Computed values

Ga2TeSe, nanosheet by GGA-PBE (remark: doubtful) => electron affinity χ 4.3 eV
AlPN2, nanosheet, strained +0.8% along both in-plane axes by GGA-PBE => electron affinity χ 4.4 eV
TiSnS4, nanosheet by PW91 => electron affinity χ 6.4 eV
MoS2, nanosheet by HSE06@PBE => electron affinity χ 3.9 eV
Hf2ZrS6, sheet by GGA-PBEsol => electron affinity χ 5.3 eV
SnO, nanosheet, uniaxial strain εyy = +1.6%, y in-plane and ⊥ shortest lattice vector by GGA-PBEsol => electron affinity χ 2.5 eV
WS2, sheet by r2SCAN meta-GGA => electron affinity χ 4.0 eV
InS, nanosheet, in the unit cell of InSe by HSEsol => electron affinity χ 4.6 eV
HfSe2, sheet by r2SCAN meta-GGA => electron affinity χ 4.9 eV
HfPt3Se8, nanosheet by GGA-PBE => electron affinity χ 4.7 eV
HfZr2Se6, sheet by GGA-PBEsol => electron affinity χ 5.2 eV
SnSb2Se2Te2, nanosheet by DFT-LDA (remark: doubtful) => electron affinity χ 4.7 eV